crystal  space group  case  functional  remark  result
amorphous phase of In-Ga-Zn-O with 2:3:1 cation stoichiometry  -  Ga atom (neighbours O at 1.89, 1.91, 1.94, 2.00 and 2.01 Å; nearest metal In at 3.11 Å), defect-free, melt-quenched sample 6  r²SCAN  not checked against measurements; a learned potential made the glass  initial-state Ga 1s binding energy relative to the average for gallium in the defect-free film -0.06 eV
interfacial Ru replacing Al in the CSL-matched Al3Sc(111)/AlN(000-1) interface with N-terminated wurtzite AlN  -  solute at the most compressed of the Al sites, 1.16 nm² of interface per solute, matching 4:13 surface unit cells, rotated 13.9°, AlN at 3.2% and 3.2% strain  r²SCAN  not checked against measurements; an idealized interface, with no sites tried inside the AlN  segregation energy relative to a substitutional site in bulk Al3Sc (negative = favorable segregation) 0.09 eV
SiC (polytype 4H, P63mc) with 7.6×10²⁰ cm⁻³ of Ti impurities at 1.56% occupancy of the Si sublattice  -  periodic array of neutral dopants, site beside 4 C (quasi-cubic), at the undoped r2SCAN lattice, site symmetry 3m  r²SCAN  not checked against measurements; another form is close in energy, and other methods may prefer it  (c − c₀)/c₀ expected on cell optimisation 0.078 %; eigenstrain perpendicular to the c axis 0.165 %; linear lattice strain per unit dopant concentration 1.80 Å^3; computed lattice-strain component of ΔEg upon doping 0.005 eV
HfO2/SiO2 gate stack on Si(001)  -  Si atom (bonded to 4 O at 1.60 to 1.63 Å; bonded to the added O; 1.7 Å into the amorphous SiO2 from the SiO2/HfO2 interface nearest the channel's upper face) at interstitial O (charge -2; 3.1 Å into the amorphous SiO2 from the SiO2/HfO2 interface nearest the channel's upper face) in a stack  HSE  one small model of the interface; includes a wider rearrangement of the stack; atoms move off their sites  ground-state intrinsic atomic orbital (IAO) charge on the silicon atom 1.78 e
the 180° domain wall on (110) in polar orthorhombic (Pca21) Hf0.75Zr0.25O2  -  a twin that exchanges a and b, by the operation (b,-a,-c), cations ordered with one Zr in each 12-atom cell  r²SCAN  not checked against measurements; the cell's two walls differ  domain wall energy per unit area 528.2 mJ/m²; coherent domain-wall motion barrier per step, with O kept in its cation tetrahedron 100.3 mJ/m²
HfZrO4  Pc, #7  fluorine–scandium complex (F_O–Sc_Hf), polar orthorhombic phase, Hf and Zr in alternate (001) planes, charge -1, spin 1/2, on the O site with 2 Hf and 1 Zr at a mean 2.11 Å, about C1 symmetry, nucleus: Zr with 7 O at 2.06 to 2.26 Å, 3.52 Å from the atom with the most spin  HSE  hardly checked against measurements for such a metal; the orbital term is left out, and may be large; the isotropic part lacks core polarization  ⁹¹Zr anisotropic hyperfine coupling constant b (A∥ = a + 2b) 1.10 MHz
amorphous In-Ga-Zn oxide (In:Ga:Zn = 3:1:2)  -  In atom (bonded to 6 O; 2.58 Å from the defect) at an O vacancy with one H 2.1 Å away (charge -1; as H on metal; the missing O was bonded to 3 In; the metals nearest to the vacant site are In at 1.8 Å, In at 2.1 Å, In at 2.5 Å, In at 3.7 Å and In at 3.7 Å)  r²SCAN  not checked against measurements; a learned potential made the glass; the structure isn't a minimum in HSE06; it may ionize in a larger cell; metals trap two of the electrons, and in HSE06 such forms are almost never as stable as charge +1; without the cell's charged background, about 0.2 eV higher per unit of positive charge; with the core hole its sign may differ  initial-state In 1s binding energy relative to the average for indium in the defect-free film 0.20 eV; In 1s BE shift (initial state only, same atom, defective minus pristine) 0.23 eV
α-Al2O3(1-102) after fluorination, carrying 8.2 terminal and 8.2 bridging F atoms per nm²  -  reacted HfCl4 (split into Cl3Hf (on F) and Cl (on Al)), at a coverage of 0.82/nm²  r2SCAN on r2SCAN+rVV10 geometries  the surface is metastable, as it has a lower form; other products may be lower  vacuum-level shift upon adsorption (vs. the adsorbate-free surface) -1.69 eV